Computed values

With PBE+D3(BJ), we obtain for In3Ga5Te3Se5 (P3m1) a lattice constant a of 3.979 Å, a lattice constant c of 32.92 Å, a density of 5.410 g/cm³, a mean distance to the nearest neighbour of 2.590 Å, a shortest distance from Se to its first shell of neighbours of 2.538 Å and a longest distance from Se to its first shell of neighbours of 2.652 Å.
Calculations on Cd2SeTe (P3m1) with r2SCAN yield a density of 5.598 g/cm³, a mean distance to the nearest neighbour of 2.704 Å, a lattice constant a of 4.487 Å, a lattice constant c of 7.340 Å and a shortest distance from Cd to another atom of 2.657 Å.
With revPBE, we obtain for PtNiSi (P63/mmc) a lowest optical phonon at the zone centre (negative if imaginary) of -76.79 cm⁻¹.
Calculations on HfTi3O8 (Cmmm) (+2% [100] uniaxial strain, lateral dimensions fixed) with PBE yield a mean distance to the nearest neighbour of 1.981 Å, a shortest distance from Ti to its first shell of neighbours of 1.967 Å and a longest distance from Ti to its first shell of neighbours of 2.048 Å.